Calculated properties

- AlN(0001), with OH on three in four of the top Al atoms and H2O on the rest, after adsorbing 6.0 HCl per nm², 1.00 nm² cell: r2SCAN+rVV10 (remark: a rebuilt layer, which a real surface needn't reach; from a provisional projection; the polar slab has an unscreened field; the starting surface has a lower form) initial-state average ICOHP of the back bonds to Al left unbroken, for surface N that gains 1 added H neighbours -5.70 eV, mean ICOHP of remaining nitrogen–aluminum back bonds after the modification at surface N attached to 1 added H -6.01 eV